| Compound | Case | Functional | Remark | Nearest-neighbor Al-Ru distance (shortest) [angstrom] | Smallest distance between two Al atoms [angstrom] | Bader partial charge on the Al solute [e] | Extra boundary-normal displacement of the grains compared with the clean boundary (positive = expansion) [angstrom] |
|---|---|---|---|---|---|---|---|
| CsCl-type RuAl Σ3 (112)[1-10] symmetric tilt boundary with Al replacing Ru | 2.29 solutes per nm² of boundary | DFT-r2SCAN | the solute changed the boundary's structure | 2.50 | 2.64 | 1.32 | 0.01 |